Computed values

formula & space group & case & functional & remark & result \\
\hline
gas-phase dissociation IrMeCl⁻ (rearranged) → IrMe⁻ + Cl & - & - & ωB97M-V//ωB97X-D3(BJ) & not checked against measurements; unsure, as CCSD(T) disagrees; includes a large, rough spin-orbit shift; a ground state's spin is unsure & dissociation energy at 0 K 4.62 eV \\
diamond cubic silicon & Fd-3m, cubic & substitutional C neighboring the F interstitial (C_Si–F_i), charge -1, Cs but nearly C2v symmetry, local vibrational mode: the highest of 3 & DFT-r2SCAN & - & proportion of the vibrational mode's kinetic energy localised on the carbon of the defect 0.85; proportion of the vibrational mode's kinetic energy localised on the fluorine of the defect 0.06; mode KE fraction on one Si at 1.97 Å from defect C (higher of 2 values) 0.04; fraction of the mode's kinetic energy on a Si atom 1.97 Å from the defect's C atom (smaller fraction of 2 such atoms) 0.04; vibration angle of the defect's C atom from a ⟨100⟩ direction 1 ° \\
dimerized Ge(100)-(2×1), θ(H) = 1 ML, one H on every dimer atom & - & reaction Ge-H* + SiCl4 → Ge-SiCl3* + HCl (ligand exchange on a hydrogen-ended surface), cell cross-section 1.28 nm² parallel to the surface & HSE06-D3(BJ)//r²SCAN+rVV10 & not checked against measurements & binding energy before reaction (negative if bound) -0.50 eV; E_rxn (separated products vs. separated reactants) 0.00 eV; pre-desorption reaction energy, from separated reactants to adsorbed products -0.19 eV; ΔE_des of the gaseous product 0.19 eV \\
graphite (0001) & - & one impact of a neutral 5 eV Ar atom, incident angle 45° (0° = normal), undeflected path 1.90 Å from one C and 1.47 Å from a second, both in the top layer, sample at 0 K, depths referenced to the topmost host atom, negative outward & r²SCAN molecular dynamics & one trajectory, not a mean & instantaneous depth of the bombarding particle 80.6 fs into the trajectory -2.21 Å; instantaneous depth of the bombarding particle 98.8 fs into the trajectory -2.53 Å; instantaneous depth of the bombarding particle 117 fs into the trajectory -2.88 Å; instantaneous depth of the bombarding particle 135.2 fs into the trajectory -3.23 Å; instantaneous depth of the bombarding particle 153.3 fs into the trajectory -3.59 Å \\
an O vacancy with added N near the interface of amorphous Al2O3 on amorphous InGaZnO4 & - & 2.0 Å into the amorphous Al2O3 from interface 2 & DFT-HSE06 & one site in one model; a lower structure may be missing; its depth differs with its charge; not checked against measurements & dissociation energy for release of a free N atom, defect charge q = +2 in both initial and final states 1.08 eV; N binding energy with E_F at the valence band edge of a-InGaZnO4 (free-atom reference, positive = bound) 1.60 eV; nitrogen binding energy (positive when bound, relative to the free atom) for a midgap Fermi level in amorphous InGaZnO4 1.08 eV \\
an adlayer of acac on Al/Co-terminated CoAl(110) & - & 0.91 nm² cell, acac: acetylacetonate & RPBE//rev-vdW-DF2 & not checked against measurements; a forced packing, past saturation & average formation energy per adsorbate at a coverage of 4.4 nm⁻², relative to gas-phase CH4, H2O and H2 7.27 eV \\
θ-TaN & P-6m2 & - & DFT-r2SCAN & not checked against measurements & ballistic-limit conductance per cross-sectional area, current crossing the (0001) plane 0.0231 ×10¹⁵ S/m²; ballistic-limit conductance per cross-sectional area, current crossing the (10-10) plane 0.0347 ×10¹⁵ S/m²; ballistic-limit conductance per cross-sectional area, current crossing the (11-20) plane 0.0347 ×10¹⁵ S/m²; ballistic-limit conductance per cross-sectional area, current crossing the (10-11) plane 0.0305 ×10¹⁵ S/m²; average Sharvin conductance per unit area over all plane orientations 0.0313 ×10¹⁵ S/m² \\
aqueous In(OH)F(H2O)-OIn(OH)2(H2O) + HF2⁻ reaction (In–O cleavage, In2O3 cluster model) & - & 3 additional explicit H₂O, etchant at 1 mol L⁻¹, path starting with binding of the new group at the metal center & ωB97M-V/C-PCM//B3LYP-D4 & this method missed its lab check; rough, as its top isn't a saddle; the metal has fewer neighbors than in many solids, so may react far more easily than its film; the metal may hold too few waters; ωB97M-V's barriers on metals are below measured ones; forms with a further bridge, which can be much lower, were left out & effective activation Gibbs energy at 25 °C (maximum rise above the lowest preceding minimum, reactants included) 61.6 kJ mol⁻¹; decadic logarithm of the Eyring–Polanyi rate per bond in s⁻¹ at 25 °C with etchant at 1 mol dm⁻³ 2.0 \\
OH-terminated amorphous SiO2 (4.1 OH nm⁻²) & - & reaction O-H* + Hf(NMe2)4 → O-Hf(NMe2)3* + HNMe2 (Hf(NMe2)4 = tetrakis(dimethylamido)hafnium) at a full inhibitor layer of trimethoxy(phenyl)silane (bound by SiPh(OMe)3 + H* → SiC8H11O2* + CH4O; 2.1 per nm²), cell footprint 1.45 nm² & rev-vdW-DF2//r²SCAN+rVV10 & not checked against measurements; one patch of a glass that a learned potential made; the slab has a lower form & reaction energy with the products still adsorbed, referenced to the separated reactants -0.86 eV; reaction energy including product desorption, relative to the separated reactants -0.86 eV \\
Mn at the Σ9 (221)[1-10] symmetric tilt grain boundary in fcc Ir & - & substituting on the most compressed Ir site, one solute atom per 0.89 nm² & DFT-r2SCAN & this method missed its lab check & ΔE_seg (bulk Ir substitutional reference, negative = exothermic segregation) -0.03 eV \\
OSG network (SiCOH) of composition Si22C22O33H66 with as many CH3 groups as silicon atoms & - & reaction Si-O + H2O → Si-OH + H-O of one molecule with one Si-O bond, in the activated complex formed at one typical bond 1.63 Å long, with 3 O and 1 C around the attacked silicon and 2 Si around the outgoing oxygen at 130° to the bond & r²SCAN+rVV10 & the glass is a bond-switching model & imaginary frequency (rest of the glass fixed) 768 1/cm; internuclear distance r between the attacked silicon and the leaving oxygen 1.95 Å; separation between the Si under attack and the incoming molecule's O 1.81 Å; internuclear distance r from the transferred H to the O of the attacking molecule 1.13 Å; distance between the leaving O and the transferred H 1.28 Å \\
Mo(110) with adsorbed CCCHCHCC & - & - & r²SCAN+rVV10//rev-vdW-DF2 & the same calculation in rev-vdW-DF2 missed its lab check & formation energy relative to CH4(g) and H2(g) 5.62 eV \\